Computed values

crystal; symmetry; case; theory; K0 [GPa]
monoclinic SnVPt2Se8; P2/m; -; rVV10; 46
PtAg3; Pm-3m; -; vdW-DF-cx; 143
monoclinic CaSnI4; C2/m; -; rev-vdW-DF2; 14
trigonal Ca2In6Cd; P-3m1; -; GGA-PBEsol; 45
WV2Ge2Si4; C2/m; -; PET-MAD-S 1.6 (machine-learned potential); 175
orthorhombic Sc3AsSeS; Imm2; -; GGA-PBEsol; 96
rhombohedral PdPbF6; R-3m; -; N12; 60
Na2BeGeP2; P3m1; -; SevenNet-l3i5 (machine-learned potential); 43
C24H14N2O2Se2; P21/c; -; rVV10; 15
tetragonal Mg3BN3 (magnesium boron nitride); P4/mmm; -; GGA-PBEsol; 121
monoclinic Cu2PbSeS2; Cc; on the lattice of Cu2GeSeS2; GGA-PBEsol; 107
hexagonal Mn5Ru; P-62m; -; PET-OMat-S (machine-learned potential); 227